Calculated properties

| Crystal | Symmetry | Theory | Remark | Enthalpy of mixing ΔH_mix from the F4̄3m end members Mg₄SnSiO₈ and Zn₄SnSiO₈ [meV/atom] |
|---|---|---|---|---|
| Mg3ZnSnSiO8 | R3m | HSE06 | doubtful: it includes the strain energy of another functional's geometry | -2.331 |